Computed values

Crystal  Case  Theory  Remark  Shortest bond length Hf-O [Å]  Longest bond length Hf-O [Å]  Bond length Hf-Cl (to the adsorbate) [Å]
bare (001) surface of monoclinic HfO<sub>2</sub>  surface Hf atom (bonded to 6 O, and to Cl of the adsorbate; 1.2 Å below the adsorbate-free surface's top heavy atom) beside intact adsorbed BCl3, surface coverage 0.95 nm⁻²  r2SCAN+rVV10  the surface is metastable, as it has a lower form; at best metastable, as a reacted form is lower; a bond of the surface opens  1.98  2.24  3.07